| Compound | Symmetry | System | Theory | Result | experiment |
|---|---|---|---|---|---|
| β-brass (CuZn) | - | at 5 GPa | PBE | lattice constant a 2.922 Å; density 8.582 g/cm³; mean distance to the nearest neighbour 2.530 Å; shortest distance from Zn to its first shell of neighbours 2.530 Å; longest distance from Zn to its first shell of neighbours 2.530 Å; change in volume -3.728 % | CuZn (CsCl type, Pm-3m) at ambient pressure: a = 2.945 Å; CuZn (zhanghengite, Pm-3m) at ambient pressure: density = 8.32 g/cm³ (calculated from X-ray cell) |
| tetragonal Sr₂TiNbO₆ | P4/mmm | (001) in-plane biaxial strain of +3% | PBEsol | density of states within about 0.2 eV of the Fermi level 0.225 states/eV per atom; energy relative to the unstrained cell 25.81 meV/atom; mean in-plane stress, positive in tension 10.34 GPa | - |